| compound | symmetry | theory | direct-transition absorption onset at α = 1 × 10⁴ cm⁻¹ [eV] | computed absorption onset energy minus bandgap [eV] | direct-transition absorption onset at α = 10 × 10⁴ cm⁻¹ [eV] | absorption coefficient at 589 nm from direct transitions [per μm] | photovoltaic efficiency limit of a 0.5 μm film from direct optical transitions [%] |
|---|---|---|---|---|---|---|---|
| C10H13NO5Rh | P-1, #2 | r2SCAN+rVV10 shifted to the HSE06 gap | 3.77 | 0.02 | 3.80 | 0.00 | 0.3 |
| C6H9N3O2 | P21 | r2SCAN+rVV10 shifted to the HSE06 gap | 5.67 | 0.06 | 5.76 | 0.00 | 0.0 |
| NaLiCeCl6 | P-31c, #163 | r2SCAN+rVV10 shifted to the HSE06 gap | 3.33 | 0.15 | 3.38 | 0.00 | 2.3 |
| C14H12O2S2 | P-1, #2 | r2SCAN+rVV10 shifted to the HSE06 gap | 4.32 | 0.08 | 4.43 | 0.00 | 0.0 |